Relaxed structures from a DFT study of a CuInP2S6-type monolayer of CuInP2Se6; at +4% biaxial strain

They can include metastable forms, forms that only their symmetry keeps from distorting, and reference structures, such as a clean host or a free molecule. Many lattices were held, and may come from another functional.

A free-standing sheet (1 Cu, 1 In, 2 P and 6 Se atoms), relaxed in r2SCAN+rVV10:
10
Lattice="5.7783 -3.3361 0 5.7783 3.3361 0 0 0 18" pbc="T T F"
Se 5.712 -1.181 7.349
Se 1.899 -1.02 7.349
Se 3.945 2.202 7.349
P 0 0 7.887
Cu 3.852 0 9
In 7.704 0 9
P 0 0 10.113
Se 3.945 -2.202 10.651
Se 1.899 1.02 10.651
Se 5.712 1.181 10.651

A free-standing sheet (1 Cu, 1 In, 2 P and 6 Se atoms), relaxed in r2SCAN+rVV10:
10
Lattice="5.7783 -3.3361 0 5.7783 3.3361 0 0 0 18" pbc="T T F"
Se 5.694 -1.348 7.161
Se 7.473 2.158 7.265
Se 3.842 2.01 7.493
P 5.669 3.226 7.885
Cu 4.78 0 9
In 7.648 0 9
P 5.669 -3.226 10.115
Se 3.842 -2.01 10.507
Se 7.473 -2.158 10.735
Se 5.694 1.348 10.839

A free-standing sheet (1 Cu, 1 In, 2 P and 6 Se atoms), relaxed in r2SCAN+rVV10:
10
Lattice="5.7783 -3.3361 0 5.7783 3.3361 0 0 0 18" pbc="T T F"
Se 5.869 -1.292 7.222
Se 7.718 2.211 7.333
Se 3.986 2.145 7.405
P 5.823 3.296 7.885
Cu 3.305 0 9
In 7.686 0 9
P 5.823 -3.296 10.115
Se 3.986 -2.145 10.595
Se 7.718 -2.211 10.667
Se 5.869 1.292 10.778

A free-standing sheet (1 Cu, 1 In, 2 P and 6 Se atoms), relaxed in r2SCAN+rVV10 while held at one point of the path of reversal:
10
Lattice="5.7783 -3.3361 0 5.7783 3.3361 0 0 0 18" pbc="T T F"
Se 5.694 -1.348 7.177
Se 7.474 2.158 7.281
Se 3.843 2.01 7.508
P 5.669 3.226 7.901
Cu 4.777 -0.001 9.016
In 7.649 0 9.015
P 5.669 -3.226 10.131
Se 3.842 -2.01 10.523
Se 7.473 -2.157 10.75
Se 5.694 1.348 10.855

A free-standing sheet (1 Cu, 1 In, 2 P and 6 Se atoms), relaxed in r2SCAN:
10
Lattice="5.8068 -3.3525 0 5.8068 3.3525 0 0 0 18" pbc="T T F"
Se 5.748 -1.197 7.347
Se 1.896 -1.026 7.347
Se 3.97 2.224 7.347
P 0 0 7.886
Cu 3.871 0 9
In 7.742 0 9
P 0 0 10.114
Se 3.97 -2.224 10.653
Se 1.896 1.026 10.653
Se 5.748 1.197 10.653

A free-standing sheet (1 Cu, 1 In, 2 P and 6 Se atoms), relaxed in r2SCAN:
10
Lattice="5.8068 -3.3525 0 5.8068 3.3525 0 0 0 18" pbc="T T F"
Se 5.83 -1.243 7.265
Se 9.774 -1.035 7.265
Se 7.621 2.278 7.264
P 0 0 7.851
In 7.742 0.001 8.79
P 0.001 0 10.095
Cu 3.872 0 10.349
Se 7.628 -2.2 10.741
Se 9.705 1 10.741
Se 5.896 1.199 10.741

A free-standing sheet (1 Cu, 1 In, 2 P and 6 Se atoms), relaxed in r2SCAN:
10
Lattice="5.8068 -3.3525 0 5.8068 3.3525 0 0 0 18" pbc="T T F"
Se 5.724 -1.36 7.161
Se 7.486 2.166 7.257
Se 3.861 2.038 7.487
P 5.691 3.245 7.884
Cu 4.847 0 9
In 7.695 0 9
P 5.691 -3.245 10.116
Se 3.861 -2.038 10.513
Se 7.486 -2.166 10.743
Se 5.724 1.36 10.839

A free-standing sheet (1 Cu, 1 In, 2 P and 6 Se atoms), relaxed in r2SCAN:
10
Lattice="5.8068 -3.3525 0 5.8068 3.3525 0 0 0 18" pbc="T T F"
Se 5.92 -1.31 7.215
Se 7.746 2.217 7.332
Se 4.013 2.178 7.395
P 5.854 3.314 7.883
Cu 3.273 0 9
In 7.731 0 9
P 5.854 -3.314 10.117
Se 4.013 -2.178 10.605
Se 7.746 -2.217 10.668
Se 5.92 1.31 10.785

A free-standing sheet (1 Cu, 1 In, 2 P and 6 Se atoms), relaxed in r2SCAN while held at one point of the path of reversal:
10
Lattice="5.8068 -3.3525 0 5.8068 3.3525 0 0 0 18" pbc="T T F"
Se 5.724 -1.36 7.177
Se 7.487 2.166 7.273
Se 3.862 2.038 7.503
P 5.692 3.245 7.9
Cu 4.843 -0.001 9.016
In 7.696 0 9.015
P 5.692 -3.245 10.132
Se 3.862 -2.037 10.529
Se 7.487 -2.165 10.758
Se 5.724 1.361 10.855

A free-standing sheet (1 Cu, 1 In, 2 P and 6 Se atoms), relaxed in PBEsol:
10
Lattice="5.734 -3.3105 0 5.734 3.3105 0 0 0 18" pbc="T T F"
Se 5.627 -1.14 7.366
Se 1.933 -0.993 7.366
Se 3.908 2.133 7.366
P 0 0 7.884
Cu 3.823 0 9
In 7.645 0 9
P 0 0 10.116
Se 3.908 -2.133 10.634
Se 1.933 0.993 10.634
Se 5.627 1.14 10.634

A free-standing sheet (1 Cu, 1 In, 2 P and 6 Se atoms), relaxed in PBEsol:
10
Lattice="5.734 -3.3105 0 5.734 3.3105 0 0 0 18" pbc="T T F"
Se 5.643 -1.333 7.154
Se 7.446 2.137 7.263
Se 3.806 1.919 7.532
P 5.624 3.186 7.885
Cu 4.72 0 9
In 7.582 0 9
P 5.624 -3.186 10.115
Se 3.806 -1.919 10.468
Se 7.446 -2.137 10.737
Se 5.643 1.333 10.846

A free-standing sheet (1 Cu, 1 In, 2 P and 6 Se atoms), relaxed in PBEsol:
10
Lattice="5.734 -3.3105 0 5.734 3.3105 0 0 0 18" pbc="T T F"
Se 5.796 -1.288 7.204
Se 1.958 -1.121 7.347
Se 3.933 2.039 7.458
P 5.773 3.246 7.886
Cu 3.358 0 9
In 7.595 0 9
P 5.773 -3.246 10.114
Se 3.933 -2.039 10.542
Se 1.958 1.121 10.653
Se 5.796 1.288 10.796

A free-standing sheet (1 Cu, 1 In, 2 P and 6 Se atoms), relaxed in PBEsol while held at one point of the path of reversal:
10
Lattice="5.734 -3.3105 0 5.734 3.3105 0 0 0 18" pbc="T T F"
Se 5.642 -1.333 7.17
Se 7.447 2.137 7.279
Se 3.806 1.919 7.549
P 5.623 3.187 7.9
Cu 4.717 -0.002 9.016
In 7.584 0 9.016
P 5.624 -3.186 10.131
Se 3.806 -1.919 10.484
Se 7.447 -2.136 10.752
Se 5.644 1.333 10.861

A free-standing sheet (1 Cu, 1 In, 2 P and 6 Se atoms), relaxed in PBEsol while held at one point of the path of reversal:
10
Lattice="5.734 -3.3105 0 5.734 3.3105 0 0 0 18" pbc="T T F"
Se 5.796 -1.288 7.22
Se 1.957 -1.121 7.363
Se 3.932 2.039 7.473
P 5.773 3.246 7.901
Cu 3.361 -0.001 9.016
In 7.597 0 9.016
P 5.773 -3.246 10.13
Se 3.932 -2.038 10.557
Se 1.957 1.12 10.669
Se 5.794 1.288 10.811

A free-standing sheet (1 Cu, 1 In, 2 P and 6 Se atoms), relaxed in LDA:
10
Lattice="5.677 -3.2776 0 5.677 3.2776 0 0 0 18" pbc="T T F"
Se 5.556 -1.111 7.385
Se 1.937 -0.978 7.385
Se 3.862 2.089 7.385
P 0 0 7.888
Cu 3.785 0 9
In 7.569 0 9
P 0 0 10.112
Se 3.862 -2.089 10.615
Se 1.937 0.978 10.615
Se 5.556 1.111 10.615

A free-standing sheet (1 Cu, 1 In, 2 P and 6 Se atoms), relaxed in LDA:
10
Lattice="5.677 -3.2776 0 5.677 3.2776 0 0 0 18" pbc="T T F"
Se 5.575 -1.31 7.165
Se 7.398 2.124 7.285
Se 3.761 1.871 7.552
P 5.567 3.151 7.89
Cu 4.666 0 9
In 7.502 0 9
P 5.567 -3.151 10.11
Se 3.761 -1.871 10.448
Se 7.398 -2.124 10.715
Se 5.575 1.31 10.835

A free-standing sheet (1 Cu, 1 In, 2 P and 6 Se atoms), relaxed in LDA:
10
Lattice="5.677 -3.2776 0 5.677 3.2776 0 0 0 18" pbc="T T F"
Se 5.7 -1.246 7.239
Se 1.957 -1.096 7.365
Se 3.886 1.998 7.473
P 5.713 3.217 7.89
Cu 3.388 0 9
In 7.516 0 9
P 5.713 -3.217 10.11
Se 3.886 -1.998 10.527
Se 1.957 1.096 10.635
Se 5.7 1.246 10.761

A free-standing sheet (1 Cu, 1 In, 2 P and 6 Se atoms), relaxed in LDA while held at one point of the path of reversal:
10
Lattice="5.677 -3.2776 0 5.677 3.2776 0 0 0 18" pbc="T T F"
Se 5.573 -1.31 7.181
Se 7.399 2.125 7.301
Se 3.762 1.871 7.568
P 5.566 3.151 7.905
Cu 4.663 -0.001 9.015
In 7.503 0 9.016
P 5.567 -3.151 10.126
Se 3.762 -1.871 10.465
Se 7.399 -2.123 10.73
Se 5.576 1.31 10.85

A free-standing sheet (1 Cu, 1 In, 2 P and 6 Se atoms), relaxed in LDA while held at one point of the path of reversal:
10
Lattice="5.677 -3.2776 0 5.677 3.2776 0 0 0 18" pbc="T T F"
Se 5.699 -1.244 7.256
Se 1.956 -1.095 7.379
Se 3.885 1.998 7.488
P 5.713 3.218 7.906
Cu 3.389 0 9.016
In 7.519 0 9.015
P 5.713 -3.218 10.126
Se 3.885 -1.999 10.544
Se 1.957 1.094 10.652
Se 5.7 1.245 10.776
